DFT results

Sr2La2CoW2O12 in R-3m
functional: r2SCAN+U
ρ: 7.37 g/cc

C12H36Br2P4Tc in I-42m
functional: r2SCAN+rVV10
ρ: 1.78 g/cc

Er3Co11B4 in P6/mmm
functional: r²SCAN
ρ: 9.50 g/cc

YbIrSb in Pnma
functional: r²SCAN
ρ: 12.8 g/cc

InCrF5 in Immm
functional: r2SCAN+U
ρ: 4.09 g/cc

Cu6Au in R-3m
functional: r²SCAN
remark: elastically unstable
ρ: 11 g/cc

PdCuAuZn in F-43m
functional: r²SCAN
remark: elastically unstable
ρ: 12.6 g/cc

SnSbAsSe in R3m
functional: r2SCAN+rVV10
ρ: 4.62 g/cc

Ba8Au2Ge in Cm
functional: r²SCAN
ρ: 4.90 g/cc

AgZn(SO4)2 in C2/m
functional: r²SCAN
ρ: 4.13 g/cc

Ag2SbTeSe2 in Cmc21
functional: r2SCAN+rVV10
ρ: 5.79 g/cc

bcc Nd
functional: r²SCAN
remark: elastically unstable
ρ: 6.68 g/cc
observed: density 6.8 g/cm³ (β, cubic, high-temperature phase)

Nd3Se4 in I-43d
functional: r2SCAN+rVV10
ρ: 7.07 g/cc

La4Ni3FeO12 in P-1
functional: r2SCAN+U
ρ: 7.03 g/cc

Bi3SiO7 in P63
functional: r²SCAN
ρ: 8.32 g/cc

Ba2BiNbO6 in R-3
functional: r²SCAN
ρ: 7.08 g/cc